Calculated properties

Cd3STe2 (P3m1), (11-20) surface, 4.4 Å film by DFT-r2SCAN → surface energy 0.22 J/m²
LaPb(001) slab (I41/amd, No. 141), 5.5 Å film by HSE12 (remark: doubtful: it includes the strain energy of another functional's geometry) → surface energy 0.52 J/m²
Ga3AlSeTe5 (Cm), (010) surface, 8.3 Å film by WC (remark: doubtful: it includes the strain energy of another functional's geometry) → surface energy 0.30 J/m²
AuAg2S2(101) slab (I4/mmm, No. 139), 3.6 Å film by DFT-r2SCAN → surface energy 0.44 J/m²
fluorite-type PtSn2(311) slab (Fm-3m, No. 225), 5.8 Å film by DFT-HSE06 (remark: doubtful: it includes the strain energy of another functional's geometry) → surface energy 0.83 J/m²
Co2Pt3Ni4(001) slab (C2/m, No. 12), 11.1 Å film by DFT-PBEsol → surface energy 2.44 J/m²
Cr2ZrS4(001) slab (C2/m, No. 12), 10.8 Å film by DFT-PBEsol → surface energy 0.43 J/m²
Zr3Ru2Si4(010) slab (C2/m, No. 12), 4.0 Å film by DFT-PBEsol → surface energy 2.19 J/m²